Formula & Symmetry & System & Functional & Result \\
\hline
AlScCl$_6$ & R3 & isolated sheet, 1L nanosheet & r2SCAN+D3(BJ) & mean distance to the nearest neighbour 2.348 Å; height between the outermost atoms 2.726 Å; lattice constant a 6.163 Å \\
Zn$_2$Fe & I4$_1$/amd & (001) surface, 5.4 Å thick film & PBEsol & mean distance to the nearest neighbour 2.544 Å; distance between the film's outermost nuclei 3.978 Å; shortest distance between two atoms 2.497 Å \\
GaSc$_5$N$_6$ & C2/m & (010) surface, 14.1 Å thick film & r2SCAN & mean distance to the nearest neighbour 2.140 Å; distance between the film's outermost nuclei 12.48 Å; shortest distance between two atoms 1.990 Å \\
In$_4$PtMg & I4/mcm & (100) surface, 3.4 Å thick film & PBEsol & mean distance to the nearest neighbour 2.729 Å; distance between the film's outermost nuclei 1.954 Å; shortest distance between two atoms 2.725 Å \\
LaPTe & Pnma & (010) surface, 4.0 Å thick film & r2SCAN & mean distance to the nearest neighbour 2.677 Å; distance between the film's outermost nuclei 3.513 Å; shortest distance between two atoms 2.060 Å \\
AgGdSi & P$\bar{6}$2m & (10$\bar{1}$0) surface, 18.1 Å thick film & PBEsol & mean distance to the nearest neighbour 2.749 Å; distance between the film's outermost nuclei 17.07 Å; shortest distance between two atoms 2.638 Å \\
MgBaSi & Pnma & (010) surface, 11.9 Å thick film & PBEsol & mean distance to the nearest neighbour 2.912 Å; distance between the film's outermost nuclei 9.671 Å; shortest distance between two atoms 2.685 Å \\
PtIrGe$_2$ & P2$_1$/m & (001) surface, 18.6 Å thick film & r2SCAN & mean distance to the nearest neighbour 2.474 Å; distance between the film's outermost nuclei 17.45 Å; shortest distance between two atoms 2.433 Å \\
Th2Al2C3 & Pnnm & (010) surface, 5.8 Å film & r2SCAN & mean distance to the nearest neighbour 2.019 Å; distance between the film's outermost nuclei 3.131 Å; shortest distance between two atoms 1.865 Å \\
NiPt$_8$ & I4/mmm & (100) surface, 4.1 Å thick film & PBEsol & mean distance to the nearest neighbour 2.606 Å; distance between the film's outermost nuclei 2.577 Å; shortest distance between two atoms 2.557 Å \\
Bi$_3$SbS$_6$ & - & (110) thin film, thickness t ≈ 8 Å (ordered-cell indices), Se substitution at the outermost S sites & PBEsol & mean distance to the nearest neighbour 2.650 Å; height between the outermost atoms 6.998 Å; distance from a replaced site to the nearest atom of the rest of the film 2.623 Å \\
IrTi$_2$Ge$_2$ & C2/m & (100) surface, 8.7 Å thick film & r2SCAN & mean distance to the nearest neighbour 2.540 Å; distance between the film's outermost nuclei 7.641 Å; shortest distance between two atoms 2.409 Å \\